With r2SCAN, we obtain for Sn on Hf's site next to Ta on Hf's site in monoclinic HfO2 [P21/c] (charge +1) a mean QTAIM charge q(O) of 2 atoms 3.1 Å from the centre of the defect of -1.31 e, an atoms-in-molecules (AIM) charge of one hafnium atom 3.2 Å from the defect's center of 2.66 e, an atoms-in-molecules (AIM) charge of one oxygen atom 3.2 Å from the defect's center of -1.30 e, an atoms-in-molecules (AIM) charge of one oxygen atom 3.7 Å from the defect's center of -1.32 e, an atoms-in-molecules (AIM) charge of one oxygen atom 3.8 Å from the defect's center of -1.34 e and an atoms-in-molecules (AIM) charge of one hafnium atom 4.4 Å from the defect's center of 2.65 e. With r2SCAN, we obtain for a substitutional vanadium impurity at the La site in hexagonal lanthanum oxide [No. 164] (charge +2, atom: O with 1 V at 1.72 Å and 3 La at 2.68 to 2.95 Å, 1.7 Å from the defect) a net Bader charge on O in the ground state of -1.13 e and a defect-induced change in the Bader charge on oxygen of 0.23 e. With r²SCAN on r²SCAN+rVV10 geometries, we obtain for an O atom (in C2H7O3Si; bonded to 2 O) of the adsorbed product of the step O-SiHMe2* + O3 → O-SiMe2(OOOH)* (earlier: SiH2Me2 binds at O-H and loses H as H2) on α-cristobalite SiO$_{2}$(101) surface with 4.9 single silanol groups per nm² (coverage 0.61 per nm²) (remark: the product may have lower forms; less sure, as electrons probably drifted into a level that the hole pulls down) a Bader charge on O in the core-hole state, including the charge of the hole of 0.04 e and a gain in QTAIM electron population of the adsorbate due to the core hole (exaggerates the charge transfer) of 0.09. With r2SCAN, we obtain for a Sc$_{\mathrm{Zr}}$-Cl$_{\mathrm{O}}$ pair in monoclinic zirconia [No. 14] (charge 0, on the O site with 3 Zr at 2.05 to 2.16 Å) an atoms-in-molecules (AIM) charge of one oxygen atom 2.2 Å from the defect's center of -1.29 e, an average Bader charge of 2 O atoms 2.3 Å from the defect center (lower-valued of 2 types at that distance) of -1.35 e, a partial charge q from Bader analysis of one O atom 2.3 Å away from the defect center, the higher in signed value of 2 types there of -1.30 e, an atoms-in-molecules (AIM) charge of one oxygen atom 2.9 Å from the defect's center of -1.35 e, an atoms-in-molecules (AIM) charge of one zirconium atom 3.1 Å from the defect's center of 2.62 e and an atoms-in-molecules (AIM) charge of one oxygen atom 3.2 Å from the defect's center of -1.34 e.